DFT results

[r2SCAN] Co (Fm-3m), (111) surface, 4.1 Å film: N(E) within ~0.2 eV of EF = 0.578 states/eV per atom, spin polarization near the Fermi level = -54.09 %, maximum spin magnetic moment on a single atom = 2.008 μB
[MS2] rhombohedral PdPtSTe (R3m), ultrathin sheet, 3 layers: N(E) within ~0.2 eV of EF = 0.529 states/eV per atom
[PBEsol] MgBC (P-6m2): N(E) within ~0.2 eV of EF = 0.167 states/eV per atom, average band velocity magnitude at EF = 11.38 10⁵ m/s
[PBE] orthorhombic lanthanum titanium trioxide, (001) facet, 5.5 Å film: N(E) within ~0.2 eV of EF = 0.535 states/eV per atom
[PBE] hexagonal Cr3Te2Se (P-6m2), (11-20) facet, 7.6 Å film: N(E) within ~0.2 eV of EF = 0.353 states/eV per atom, spin polarization near the Fermi level = 91.94 %, maximum spin magnetic moment on a single atom = 4.236 μB
[LDA] Zr (Fm-3m), (001) surface, 6.8 Å film: N(E) within ~0.2 eV of EF = 1.958 states/eV per atom
[revPBE] hexagonal indium (P63/mmc), (0001) facet, 8.3 Å film: N(E) within ~0.2 eV of EF = 0.565 states/eV per atom
[PBEsol] hexagonal CoCu (P-6m2), (11-20) facet, 7.4 Å film: N(E) within ~0.2 eV of EF = 1.145 states/eV per atom, maximum spin magnetic moment on a single atom = 1.847 μB
[PBE] HfMo (Cmmm), (010) surface, 14.7 Å film: N(E) within ~0.2 eV of EF = 1.067 states/eV per atom
[WC] B2 AgSc (Pm-3m): N(E) within ~0.2 eV of EF = 0.837 states/eV per atom, average band velocity magnitude at EF = 4.393 10⁵ m/s
[r2SCAN] orthorhombic NiCuO4 (Imma), (110) facet, 4.0 Å film (remark: doubtful): N(E) within ~0.2 eV of EF = 0.364 states/eV per atom, spin polarization near the Fermi level = -99.81 %
[PBE] orthorhombic TiMoSi2 (Pmn21): N(E) within ~0.2 eV of EF = 0.482 states/eV per atom
[r2SCAN] hexagonal FeCo5 (P-6m2): N(E) within ~0.2 eV of EF = 0.820 states/eV per atom, spin polarization near the Fermi level = -69.81 %, maximum spin magnetic moment on a single atom = 2.753 μB
[PBEsol] orthorhombic ordered VSe0.5S0.5 (Pmmn), (100) facet, 8.0 Å film: N(E) within ~0.2 eV of EF = 1.091 states/eV per atom
[rSCAN] orthorhombic AgAuPdSn (Pmn21): N(E) within ~0.2 eV of EF = 0.377 states/eV per atom
[r2SCAN] rock salt lutetium bismuthide: N(E) within ~0.2 eV of EF = 0.120 states/eV per atom